First-principles data

* MgNi6Ge6 (magnesium nickel germanide) (P6/mmm), (10-11) face, 7.6 Å thick: r²SCAN surface energy 1.1 J/m^2
* S2 Sc2 Te1(010) (Immm), 10.1 Å thick: r2SCAN+SOC (remark: doubtful: it includes the strain energy of another functional's geometry) surface energy 0.4 J/m^2
* Fe4CoPd2Ni intermetallic (P4mm), (110) face, 9.4 Å thick: r²SCAN (remark: doubtful: it includes the strain energy of another functional's geometry) surface energy 2.1 J/m^2
* cesium plutonyl chloride(001) (C2/m), 5.9 Å thick: vdW-DF2 (remark: doubtful: it includes the strain energy of another functional's geometry) surface energy 0.1 J/m^2
* Co4Ni3 (Immm), (110) surface, 8.0 Å film: EAM (force field) surface energy 2.8 J/m^2
* Pb5 S1 Se3 Te1(100) (I4mm), 6.5 Å thick: HSE surface energy 0.4 J/m^2
* Tl2ZrF6 (thallium zirconium fluoride) (P-3m1), (10-10) face, 21.0 Å thick: r²SCAN surface energy 0.2 J/m^2
* TaAs2 (I4/mmm), (001) surface, 8.5 Å film: r²SCAN surface energy 0.4 J/m^2
* Hf2NbCN2 (I4mm), (110) surface, 4.5 Å film: rMS-RPBEl (remark: doubtful: it includes the strain energy of another functional's geometry) surface energy 1.5 J/m^2
* MgHfZn2 intermetallic (Fm-3m), (110) face, 9.1 Å thick: HSE (remark: doubtful: it includes the strain energy of another functional's geometry) surface energy 1.3 J/m^2
* NbW4Mo intermetallic (Cmm2), (010) face, 13.4 Å thick: r²SCAN surface energy 3.2 J/m^2
* Ga3Al2P2Sb3 (Cm), (010) surface, 8.3 Å film: PET-OMat-S (machine-learned potential) surface energy 0.5 J/m^2